{"compound": "In₃Ag₇", "space_group": "P3m1, #156", "system": "+1.6% uniaxial strain parallel to [0001]", "method": "LDA (VWN)", "calculated VBM–CBM gap [eV]": 0.00}
{"compound": "wurtzite CdS", "space_group": "P63mc", "system": "+2% biaxial strain in the (0001) plane", "method": "HSE06@PBE", "calculated VBM–CBM gap [eV]": 1.91, "observed": "unstrained CdS (greenockite, P63mc): band gap = 2.4 eV"}
{"compound": "ordered Si₀.₅Ge₀.₅", "space_group": "Imm2, #44", "system": "ε_biax = -1% in the (001) plane", "method": "SCAN", "calculated VBM–CBM gap [eV]": 0.24, "observed": "Si0.5Ge0.5 (alloy, amorphous): optical gap = 1.43 eV (film, hydrogenated a-Si,Ge:H, about 50 at.% Ge, magnetron sputtered, Tauc plot)"}
{"compound": "MoVS₂Se₂", "space_group": "P6̄m2, #187", "method": "LDA", "calculated VBM–CBM gap [eV]": 0.00}